Computed values

crystal; system; method; remark; result
(2×1)-reconstructed Si(100) carrying one H on every dimer atom; "etch step H2O2(g) → H2O (near the surface, with no covalent bond to it) + O (on its neighbour Si and the site's own Si), with the surface's Si-Si (the named bond) parted (the first reaction of H2O2 near the Si-Si back bond of (*Si)2SiF2; once the site has reacted with 1 HF), surface unit cell of 1.18 nm²"; rev-vdW-DF2//r2SCAN+rVV10; not checked against measurements; "pre-reaction adsorption energy, negative for a bound state -0.28 eV; energy of the product relative to the separated reactants -5.22 eV"
α-cristobalite SiO₂(101) surface with a single-silanol density of 4.9 nm⁻²; "reaction O-MoCl4* + AlHMe2 → O-MoHCl3* + AlMe2Cl (ligand swap with a co-reactant; following O-H* + MoCl5 → O-MoCl4* + HCl; the grafted Mo is bonded to one O of the surface), surface cell area 1.63 nm²"; HSE06-D3(BJ)//r2SCAN+rVV10; not checked against measurements; "adsorption energy prior to reaction, negative for binding -1.80 eV; E_rxn (separated products vs. separated reactants) -0.91 eV; ΔE_rxn from the separated reactants to the adsorbed products, prior to desorption -2.08 eV; desorption energy of the volatile product 1.17 eV"
chlorine-passivated Si₀.₅Ge₀.₅(100)-2×1 surface with a single Cl bonded to every dimer atom; etch step (*Ge)2(*SiCl)GeCl + Cl2(g) → (*Ge)2GeCl2 + *SiCl2 (Cl2 breaking the Ge-Si dimer bond), Ge site with initial bond lengths Ge–Cl 2.16 Å, Ge–Ge 2.44 and 2.45 Å, Ge–Si 2.47 Å, cleavage of the 2.47 Å bond, 1.22 nm² surface cell; r2SCAN+rVV10; "not checked against measurements; one random arrangement of the alloy"; "pre-reaction adsorption energy (negative = favorable) -0.20 eV; energy change on forming the product from the separated reactants -1.75 eV; E(product) − E(separated reactants) at the best site found -1.84 eV"
6-coordinate surface site on α-AlF₃(01-12); ligand transfer F* + Zn(CH3)2 → CH3* + ZnF(CH3), which hands CH3 to a top Al atom (originally bonded to 6 F), surface unit cell of 1.92 nm²; r2SCAN+rVV10; not checked against measurements; "pre-reaction adsorption energy, negative for a bound state -1.17 eV; reaction energy at infinite separation of both reactants and products 0.99 eV; ΔE_rxn (separated reactants → adsorbed products, before desorption) 0.34 eV; energy to desorb the gaseous product 0.65 eV"